{"compound": "clean (110) facet of Mo", "system": "MoOCl4 adsorbed on a full inhibitor layer of acetylacetone (enol) (bound by Hacac → C5H7O2* + ½ H2; 3.3 per nm²), A = 1.54 nm² per cell", "method": "r²SCAN+rVV10", "remark": "the adsorbed precursor is ionized, so this holds only at about one per cell", "shortest O–H distance between the molecule and an inhibitor (O in the molecule, H in the inhibitor) [Å]": 2.07, "elevation of the precursor's Mo above the highest non-hydrogen atom of the undisturbed layer [Å]": 1.9, "Q_Bader(adsorbate) [e]": -0.92}